InGaZnO₄ in the amorphous state, O atom (of a hydroxyl; neighbours Zn at 2.00 Å (which has 5 O), Zn at 2.07 Å (4 O), In at 2.16 Å (6 O); H at 0.994 Å; 0.99 Å from the defect) at interstitial H (charge +1; as a hydroxyl; nearest metals Zn at 2.3 Å, Zn at 2.4 Å, Zn at 2.5 Å, In at 2.5 Å and In at 2.7 Å), spectrum broadened by 1 eV, photon energies calibrated using the experimental ZnO peak / LAK with a full core hole on r2SCAN geometries (remark: such values missed their lab check; a learned potential made the glass) / O K-edge onset energy (σ = 0.25 Mb): 534.07 eV / center of mass of the O K-edge XAS spectrum between 528 and 548 eV: 539.54 eV / O K-edge XAS peak position (1st of 2 peaks): 536.8 eV / energy of the 2nd of 2 peaks in the O K-edge XANES: 539.8 eV
a-Si₃N₄ slab terminated by NH₂ (4.3 nm⁻²) and NH (4.3 nm⁻²), bis(ethylbenzene)molybdenum adsorbed, in-plane cell area 1.16 nm² / transition-state theory on ωB97M-V//r2SCAN+rVV10 (remark: not checked against measurements; a structure isn't fully relaxed; crowded by its periodic images; one patch of a glass that a learned potential made; the slab has a lower form) / Arrhenius activation energy of molecular desorption at 250 °C: 1.07 eV / 150 °C rate constant for desorption as the intact molecule, as log10(k/s⁻¹): 5.2 / 250 °C rate constant for desorption as the intact molecule, as log10(k/s⁻¹): 7.6 / 350 °C rate constant for desorption as the intact molecule, as log10(k/s⁻¹): 9.3 / 450 °C rate constant for desorption as the intact molecule, as log10(k/s⁻¹): 10.4
diamond cubic Si (Fd-3m), Pt on Si's site next to interstitial O, charge -1, spin 1/2, about Cs symmetry / r2SCAN on HSE06 geometries (remark: sensitive to the k-mesh) / combined contribution of all oxygen atoms to the net spin magnetisation: 0.00 electrons / combined contribution of all platinum atoms to the net spin magnetisation: 0.20 electrons / combined contribution of all silicon atoms to the net spin magnetisation: 0.80 electrons
low quartz (SiO₂), complex formed by a B dopant on a Si site and a vacancy on the O sublattice, charge 0, spin 1/2, about C1 symmetry, nucleus: O with 1 B at 1.37 Å and 1 Si at 1.62 Å, 4.02 Å from the atom with the most spin / PBEsol on HSE06 geometries / ¹⁷O Fermi contact term: -4.57 MHz / ¹⁷O dipolar hyperfine coupling T (A∥ = a_iso + 2T): -0.63 MHz / ¹⁷O quadrupole coupling constant: -5.57 MHz / Voronoi spin population of the atom: 0.009 electrons
conversion of one Mo(CH₂CHCHCH₂)₃(g) with 12 H₂O₂(g) to Mo(s), releasing 12 CO₂(g) and 21 H₂(g) / ωB97M-V with measured sublimation enthalpies (remark: this method missed its lab check) / reaction enthalpy at 298 K: -35.26 eV
reaction Ru(Me-amd)2(CO)2* + O* → Ru(CH3NC(CH3)NCH2)(Me-amd)(CO)2* + OH* on Ru(10-15), Me-amd: N,N'-dimethylacetamidinate / r2SCAN+rVV10//rev-vdW-DF2 (remark: the same calculation in rev-vdW-DF2 missed its lab check) / E_act vs. separately adsorbed reactants: 1.94 eV
bare amorphous HfO2, ligand transfer O* + NbCl5 → O-NbCl4* + Cl*, which hands Cl to a top Hf atom (originally bonded to 5 O), 1.19 nm² cell / r2SCAN+rVV10 (remark: not checked against measurements; one patch of a glass that a learned potential made) / binding energy of the reactant on the surface before reaction (negative if bound): -3.34 eV / ΔE_rxn (separated reactants → product): -3.33 eV